Simulation summary

Task: estimate the vdW-DF-cx result for C₁₂H₁₀Cl₂HgN₂O₄ (P1̄, no. 2) (remark: doubtful: it includes the strain energy of another functional's geometry).
Answer: ΔHf -0.38 eV per atom

Q: What does MACE-MPA-0 (machine-learned potential) give for lanthanum lutetium aluminum oxide (LaLuAl₂O₆) (P3̄m1, no. 164)?
A: The ΔHf is -3.33 eV per atom.